First-principles data

V_As near the Al2O3/GaAs(001) interface (Ga-terminated GaAs), depth 7.6 Å into GaAs from interface 1 (top cation-terminated GaAs(001)/Al2O3 interface), bonded to 4 Ga | TASK (remark: one site in one model; a metastable level in HSE06; the defect moves or rebonds away from this site; not converged with the cell's size; the same calculation in HSE06 missed its lab check) | defect transition level (-1/-2) above E_V of GaAs 1.26 eV | defect transition level (-2/-3) above E_V of GaAs 0.65 eV